DFT results

At the TASK level, a Ga dangling bond (backed by three N) with Mg in place of the Ga near the interface of Si3N4 on the polar faces of Al0.25Ga0.75N (0.6 Å into the Al0.25Ga0.75N from interface 1, the metal face, (0001), of Al0.25Ga0.75N against Si3N4) (remark: one site in one model; shallow levels aren't counted; the defect moves or rebonds away from this site) shows a stable charge with the Fermi level at the VBM of Al0.25Ga0.75N of 0.00 e and a stable charge with the Fermi level at the CBM of Al0.25Ga0.75N of -2 e.

At the r2SCAN level, N_O near the Al2O3/Al0.25Ga0.75N(0001) interface (amorphous Al2O3 on Al0.25Ga0.75N(000-1) (N face), interface no. 2, 2.9 Å from the interface into the Al2O3, site with 3 Al nearest neighbours) (remark: one site in one model; shallow levels aren't counted; its depth differs with its charge) shows a stable charge with the Fermi level at the VBM of Al0.25Ga0.75N of 2 e and a stable charge with the Fermi level at the CBM of Al0.25Ga0.75N of -1 e.

According to TASK, near-interface V_N, SiO2 on the polar faces of Al0.25Ga0.75N (in Al0.25Ga0.75N, 5.9 Å from interface 2 (Al0.25Ga0.75N (000-1), N face, against SiO2), 2 Al + 2 Ga neighbours) (remark: one site in one model; shallow levels aren't counted) has a stable charge with the Fermi level at the VBM of Al0.25Ga0.75N of 3 e and a stable charge with the Fermi level at the CBM of Al0.25Ga0.75N of -1 e.